Computed values

compound & space group & system & functional & remark & energy of substitution [eV] \\
\hline
Cu3PSSe3 & Cm & Bi substituting for Se (site 1 of 2), 1 in 12 & TM & doubtful: it includes the strain energy of another functional's geometry & 1.4 \\
ZrNi2Si2 & I4/mmm & Fe substituting for Ni, 1 in 10 & MACE-MPA-0 (machine-learned potential) & - & 0.4 \\
Sr-Zn-In compound Sr$_{6}$ZnIn & C2/m, no. 12 & substitutional K on the Sr site (K$_{Sr}$) (12-fold site), 1 in 24 & BEEF-vdW & doubtful: it includes the strain energy of another functional's geometry & 0.4 \\
palmierite-type Ba$_{3}$Nb$_{2}$O$_{8}$ & R$\bar{3}$m, no. 166 & substitutional Sr on the Ba site (Sr$_{Ba}$) (4-fold site), 1 in 6 & DFT-PBEsol & - & 0.1 \\
Nb4WC2N3 & P3m1 & F substituting for C (site 1 of 2), 1 in 8 & DFT-PBEsol & - & -1.9 \\
ordered Si$_{0.5}$Ge$_{0.5}$O$_{2}$ & Cmmm, no. 65 & substitutional Sb on the Si site (Sb$_{Si}$), 1 in 4 & DFT-PBEsol & doubtful & 6.0 \\
Ga$_{2}$AlSb$_{3}$ (gallium aluminum antimonide) & Pmm2, no. 25 & substitutional Sn on the Ga site (Sn$_{Ga}$) (site 2 of 3), 1 in 8 & DFT (r2SCAN) & doubtful & 1.1 \\
TiRuRhAl & F-43m & Zn substituting for Al, 1 in 8 & DFT (r2SCAN) & - & 1.5 \\
ramsdellite TiO$_{2}$ & Pnma, no. 62 & substitutional Gd on the Ti site (Gd$_{Ti}$), 1 in 8 & hybrid DFT (HSE06) & doubtful: it includes the strain energy of another functional's geometry & 3.5 \\
W-Rh compound WRh$_{3}$ & P6$_{3}$/mmc, no. 194 & substitutional Sn on the W site (Sn$_{W}$), 1 in 6 & vdW-DF3-opt1 & doubtful: it includes the strain energy of another functional's geometry & 0.1 \\
Ni$_{4}$AuS$_{8}$ (nickel gold sulfide) & F$\bar{4}$3m, no. 216 & substitutional In on the Au site (In$_{Au}$), 1 in 4 & DFT-PBEsol & - & -0.4 \\
Zr-Ta compound ZrTa$_{2}$ & P6$_{3}$/mmc, no. 194 & substitutional Ti on the Ta site (Ti$_{Ta}$) (6-fold site), 1 in 24 & DFT-PBEsol & - & 0.2 \\
LaRh$_{6}$Ge$_{3}$As & P$\bar{6}$m2, no. 187 & substitutional Pb on the Ge site (Pb$_{Ge}$), 1 in 9 & rev-vdW-DF2 & doubtful: it includes the strain energy of another functional's geometry & 2.0 \\
GeTiTe$_{3}$ & - & substitutional I on the Te site (I$_{Te}$) in a sheet, 1 in 24 & optB86b-vdW & doubtful: it includes the strain energy of another functional's geometry & -0.8 \\
chalcopyrite AgInSe$_{2}$ & I$\bar{4}$2d, no. 122 & substitutional vanadium on the In site, 1 in 8 & DFT-PBEsol & - & 0.6 \\
anti-ReO3 Cu$_{3}$N & - & substitutional Ge on the N site (Ge$_{N}$), 1 in 8 & r2SCAN+rVV10 & doubtful & 1.4 \\
ordered Hg$_{0.25}$Zn$_{0.75}$Se$_{0.5}$Te$_{0.5}$ & R3m, no. 160 & substitutional Fe on the Zn site (Fe$_{Zn}$) (site 2 of 3), 1 in 12 & DFT-PBEsol & doubtful: it includes the strain energy of another functional's geometry & 1.7 \\
PbCdSe$_{2}$ (lead cadmium selenide) & R3m, no. 160 & substitutional P on the Se site (P$_{Se}$) (3-fold site), 1 in 14 & r2SCAN+rVV10 & - & 2.4 \\
ordered Mg$_{0.375}$Zn$_{0.625}$S$_{0.625}$Se$_{0.375}$ & Pm, no. 6 & substitutional Li on the Zn site (Li$_{Zn}$) (site 4 of 5), 1 in 10 & r2SCAN+D3(BJ) & doubtful: it includes the strain energy of another functional's geometry & 0.5 \\
Zr3GeO8 & I-42m & Pb substituting for Ge, 1 in 4 & WC & doubtful: it includes the strain energy of another functional's geometry & 3.5 \\
Ti3Pt & Pm-3n & Ag substituting for Pt, 1 in 8 & DFT (r2SCAN) & - & 2.8 \\
ordered PbSe$_{0.625}$Te$_{0.375}$ & C2/m, no. 12 & substitutional Sb on the Te site (Sb$_{Te}$) (site 1 of 2), 1 in 9 & DFT-PBEsol & - & 1.4 \\
BaH$_{4}$O$_{2}$I$_{2}$ & C2/c, no. 15 & substitutional Te on the I site (Te$_{I}$), 1 in 8 & MACE-MPA-0+D3(BJ) (machine-learned potential) & - & 2.4 \\
Pt-Ni compound Pt$_{2}$Ni$_{3}$ & I4/mmm, no. 139 & substitutional Cu on the Pt site (Cu$_{Pt}$), 1 in 10 & DFT (r2SCAN) & - & -0.1 \\